Simulation summary

With hybrid DFT (HSE06), we obtain for SiGe3O8 (Cc) (remark: doubtful: it includes the strain energy of another functional's geometry) a formation energy referenced to the C2/c phases of SiO$_2$ and GeO$_2$ of 5.200 meV/atom.

With hybrid DFT (HSE06), we obtain for Si$_5$Ge$_3$O$_{16}$ (P1, triclinic) (remark: doubtful: it includes the strain energy of another functional's geometry) a formation energy referenced to the C2/c phases of SiO$_2$ and GeO$_2$ of 5.187 meV/atom.